formula & space group & system & method & remark & formation enthalpy [eV] \\
\hline
ordered HfS$_{0.5}$SeTe$_{0.5}$ & No. 156 & neutral sulfur antisite on the tellurium site (STe), 24-site supercell, all Δμ = 0 relative to the elemental phases & optB88-vdW & doubtful: it includes the strain energy of another functional's geometry & -1.42 \\
full-Heusler NbFe$_{2}$Al & - & neutral niobium antisite on the aluminum site (NbAl), 32-site supercell, all Δμ = 0 relative to the elemental phases & PBE & - & 1.89 \\
Al3 As2 Sb1 & No. 156 & neutral aluminum monovacancy (VAl) (next to 4 As), 24-site supercell, all Δμ = 0 relative to the elemental phases & r2SCAN & doubtful & 3.92 \\
Mg14 Sb1 Sn1 & No. 38 & neutral antimony antisite on the magnesium site (SbMg) (site 4 of 7), 32-site supercell, all Δμ = 0 relative to the elemental phases & LDA & doubtful: it includes the strain energy of another functional's geometry & -0.41 \\